Computed values

bare Cu2O(111), reaction WF6 → WF5* + F* (dissociative adsorption), computational cell spanning 1.24 nm^2 | HSE06-D3(BJ)//r2SCAN+rVV10 | calculated pre-reaction bandgap of the thin slab with surface states included: 2.05 eV | E_HOMO (slab, vs. vacuum, before reaction): -5.84 eV | energy of the slab's lowest unoccupied state relative to the vacuum level before reaction: -3.79 eV
Cl adatom on the Rh(211) surface with an initial P areal density of 3.7 nm⁻², periodic surface cell of 1.07 square nanometres | optB88-vdW//rev-vdW-DF2 (remark: the same calculation in rev-vdW-DF2 missed its lab check on clean surfaces) | chemisorption or physisorption energy (negative if bound): -3.54 eV | adsorption energy penalty vs. the clean surface (positive = weaker binding): 0.29 eV
amorphous In-Ga oxide (In:Ga = 1:2), O atom (bonded to 2 In and 2 Ga; 3.86 Å from the defect) at interstitial H (charge +1; as a hydroxyl; nearest metals Ga at 2.2 Å, Ga at 2.4 Å, Ga at 2.7 Å, Ga at 2.7 Å and Ga at 2.8 Å) | r2SCAN (remark: not checked against measurements; a learned potential made the glass; includes a lasting rearrangement of the glass; without the cell's charged background, about 0.2 eV higher per unit of positive charge; with the core hole its sign may differ) | initial-state ΔBE(O 1s) vs. the O mean in the defect-free film: -0.09 eV | initial-state ΔBE(O 1s) vs. the same atom without the defect: -0.05 eV
AlSc [Pm-3m, No. 221], vacancy-assisted Hf migration, replacing scandium, with a scandium-site vacancy as its partner | optB86b-vdW on r2SCAN geometries (remark: not checked against measurements) | solute–vacancy binding energy (positive = attractive): 0.05 eV
pristine α-MoO3(010), recoil ejection of O from the surface, O sitting 1.95 Å below the top atom, 2-fold coordinated to substrate Mo, kicked straight out along the normal, lateral cell area 1.29 nm², 0 K | r2SCAN (remark: not checked against measurements) | rigid dissociation energy for loss of neutral O (no atoms relaxed): 7.17 eV
Mo(110) (clean), band of the symmetric N-C stretch of CH3 bonded to N (one mode per cell) at the reacting site before the step NMe2* → MeN=CH2* + H* (earlier: NMe2 is adsorbed alone), slab model with a cell area of 1.1 nm² | r2SCAN+rVV10 (remark: not checked against measurements) | IR intensity per cell from the dynamic dipole normal to the surface: 8.7 km/mol
monoclinic HfO2 [P21/c], Ba on Hf's site next to S on O's site, charge +1, spin 1/2, on the O site with 3 Hf at a mean 2.08 Å, about C1 symmetry, nucleus: O with 1 S at 1.66 Å, 2 Hf at 2.19 to 2.27 Å and 1 Ba at 2.59 Å, 1.66 Å from the atom with the most spin | r2SCAN on HSE06 geometries (remark: this charge is never the stable one) | ¹⁷O quadrupole coupling constant: -7.78 MHz | atomic spin population (Voronoi partitioning): 0.119 electrons
ZnO [P63mc], wurtzite structure, under a constant hydrostatic pressure of 8 GPa, in tension along [0001], other stresses relaxed, stress and strain counted from the hydrostatic state | r2SCAN | transverse strain along [2-1-10] at 1% tensile strain: -0.4 % | transverse strain along [2-1-10] at 2.5% tensile strain: -0.9 % | transverse strain along [2-1-10] at 5% tensile strain: -1.9 % | transverse strain along [2-1-10] at 7.5% tensile strain: -2.8 % | transverse strain along [2-1-10] at 10% tensile strain: -3.6 % | transverse strain along [2-1-10] at 12.5% tensile strain: -4.3 %